Calculated properties

Calculations on Ga-vacancy defect near the interface of a pseudomorphically strained Al₀.₂₅Ga₀.₇₅N epilayer on GaN(0001) (1.0 Å deep in GaN from interface 1, the Ga-polar (0001) face of GaN in contact with Al₀.₂₅Ga₀.₇₅N, 4-fold N coordinated) with r2SCAN (remark: one site in one model; a metastable level in HSE06; the defect moves or rebonds away from this site; the same calculation in HSE06 missed its lab check) yield an E(+3/+2) − EV, with EV of GaN of 0.34 eV.
With PBE0-D3(BJ) on a saddle from the learned potential OrbMol-v2, we obtain for the gas-phase ligand exchange TiH(N(CH3)2)2Cl + SiH4 → TiH2(N(CH3)2)2 + SiH3Cl (remark: not checked against measurements; DFT didn't confirm this saddle) an Eel(TS) − Eel(separated reactants) for singlet step 2 of 2 of 96.4 kJ/mol.
Calculations on a surface O atom (bonded to H and 2 La, and to Al of the adsorbate; donating an H bond to O; 0.2 Å above the adsorbate-free surface's top heavy atom) beside the adsorbed product of the step O-H* + AlMe2Cl → O-AlMeCl* + CH4 on hydroxylated hexagonal La2O3(0001), with 10.0 OH per nm² (coverage 0.83 per nm²) with HSE06 ΔSCF on r²SCAN+rVV10 geometries (remark: its lab check passed, but had no case like this; one of several forms of this termination; the surface is metastable, as it has a lower form; the product may have lower forms; a little less sure, as it converged slowly) yield an O 1s binding energy (referenced to the vacuum level of the adsorbate-free surface, calibrated to one measured line) of 535.16 eV.
With RPBE//rev-vdW-DF2, we obtain for the reaction Ni(dmap)2* → Ni(dmap)* + dmap* on Ni/Si-terminated NiSi(111) precovered with 3.9 I per nm² (1.54 nm² cell, dmap: 1-dimethylamino-2-propoxide) (remark: the clean surface was searched harder than the layer) a transition-state destabilization relative to the clean surface, both energies referenced to the gas (positive = less stable) of 1.79 eV.
With r²SCAN-D4//ωB97X-D3(BJ), we obtain for the initial complex of WOF₄ with SiH(CH₃)₃ on the gas-phase ligand-exchange pathway to WH(O)F₃ + SiF(CH₃)₃ (S = 0) (remark: not checked against measurements) an enthalpy relative to the separated reactants at 298 K of -39.2 kJ/mol.
With binary-encounter-Bethe (BEB) theory on G0W0 levels//ωB97X-D3(BJ), we obtain for gaseous Si(NMe2) (name: (dimethylamido)silicon) (remark: not checked against measurements) a total electron-impact ionization cross section at 50 eV of 12.2 Å², a total electron-impact ionization cross section at 70 eV of 12.4 Å², a total electron-impact ionization cross section at 100 eV of 11.8 Å², a total electron-impact ionization cross section at 200 eV of 9.00 Å², a total electron-impact ionization cross section at 500 eV of 5.14 Å² and a total electron-impact ionization cross section at 1000 eV of 3.08 Å².
With PW6B95-D3(BJ)//ωB97X-D3(BJ), we obtain for the addition channel of the gas-phase MoOCl₃ + BCl₃ reaction leading to Mo(BCl₂O)Cl₄ (remark: not checked against measurements) a relative enthalpy of the transition state at 298 K, doublet path, step 1/2, versus separated reactants of -0.8 kJ/mol.
Calculations on a Hf atom occupying an Al lattice site complexed with a Si atom occupying an Al lattice site in w-AlN (charge +1, spin 1/2, about C1 symmetry, nucleus: Al with 4 N at 1.87 to 1.95 Å, 3.26 Å from the atom with the most spin) with PBEsol on HSE06 geometries (remark: sensitive to the k-mesh; rough, as it's sensitive to the k-mesh; the isotropic part lacks core polarization) yield a ²⁷Al isotropic hyperfine coupling constant of 21.5 MHz and a b(²⁷Al) = (A∥ − A_iso)/2 of 1.23 MHz.
With HSE06 on r²SCAN geometries, we obtain for a Ga atom (bonded to 4 O; 3.94 Å from the defect) at an O vacancy (charge +2; the missing O was bonded to 4 In; nearest metals In at 1.8 Å, In at 2.3 Å, In at 2.5 Å, In at 2.8 Å and Ga at 3.5 Å) in amorphous In-Ga mixed oxide with a molar In-to-Ga ratio of 2:1 (remark: such values missed their lab check; a learned potential made the glass; includes a lasting rearrangement of the glass) a ⁷¹Ga quadrupolar coupling constant C_Q of 23.4 MHz.
Calculations on the reaction Ti(N(CH3)2)2Cl2* → Ti(N(CH3)2)2Cl* + Cl* on Si-terminated C54-TiSi2(111) precovered with 7.3 CH3 per nm² (1.36 nm² of surface per periodic cell) with RPBE//rev-vdW-DF2 (remark: the layer has a lower arrangement that the search missed; the surface itself rearranges; counts from the reactant's rearranged layer; the top may be too high, as its layer is in a higher form than the reactant's; may include a further rebuilding of the surface) yield a TS energy vs. gas-phase reactant of 2.89 eV.
With HSE06, we obtain for an Al atom occupying a Si lattice site complexed with F in an interstitial position in α-quartz SiO₂ (lowest-energy structure taken separately for each charge) (remark: the pair may not be bound; not checked against measurements) a (-/2-) CTL above the VBM of 3.46 eV, a linear pressure coefficient of ε(-1/-2) − E_VBM of -17 meV/GPa and a d(EC − ET)/dp, -1/-2 level of 122 meV/GPa.
With r2SCAN, we obtain for an O atom (bonded to 1 In and 3 Zn at 1.98 to 2.10 Å) in amorphous In-Zn oxide (In:Zn = 1:5) (defect-free, quenched sample 5) (remark: such values missed their lab check; a learned potential made the glass; the sign means little, as η is near 1) a ¹⁷O C_Q of 3.06 MHz and a η (EFG) of 0.94.